compound & symmetry & case & method & d_min(C-Ti) [angstrom] & distance from C to the nearest ideal Ti lattice site [angstrom] & site-to-site distance d for the C jump [angstrom] \\
\hline
tetragonal Ti2N (titanium nitride) & P42/mnm & C(i) diffusion, at rest C takes a site of N and pushes that atom out, at the highest saddle for diffusion along [001], C next to 4 Ti & DFT (r2SCAN) & 2.02 & 1.93 & 1.51 \\